DFT results

r2SCAN+rVV10 run on bare (111) face of copper, reaction SiMe3Cl → C3H8ClSi* + H* (by C-H scission; SiMe3Cl = chlorotrimethylsilane), surface cell area 0.88 nm² finished: transition-state Bader charge of the reacting Cu atom = 0.17 e, transition-state Bader charge of the reacting C atom = -0.99 e, transition-state Bader charge of the reacting H atom = -0.10 e